Simulation summary

hydroxylated α-cristobalite SiO2(101) with 4.9 single silanols per nm², reaction O-H* + CrO2Cl2 → O-CrO2Cl* + HCl (first ligand exchange), 1.63 nm² simulation cell by transition-state theory on ωB97M-V//r2SCAN+rVV10 (remark: r2SCAN+rVV10 missed its lab check on barriers) => log10 of the rate constant of crossing the barrier in s⁻¹ (from the adsorbed state, 300 °C) 5.2, log10 of the rate constant of crossing the barrier in s⁻¹ (from the adsorbed state, 400 °C) 6.1